{"compound": "non-crystalline InGaZnO₄", "system": "O atom (of a hydroxyl; neighbours Ga at 2.00 Å (which has 5 O), In at 2.28 Å (5 O); H at 0.982 Å; 0.98 Å from the defect) at interstitial H (charge +1; as a hydroxyl; nearest metals Ga at 2.4 Å, In at 2.6 Å, Ga at 2.8 Å, Ga at 2.9 Å and Zn at 3.0 Å)", "method": "LAK with a full core hole on r2SCAN geometries", "remark": "such values missed their lab check; a learned potential made the glass; includes a lasting rearrangement of the glass", "chemical shift of the O K absorption edge onset vs. the same atom with the defect absent [eV]": 1.74, "shift of the intensity-weighted mean energy of the O K-edge absorption vs. the same atom with the defect absent [eV]": 0.63}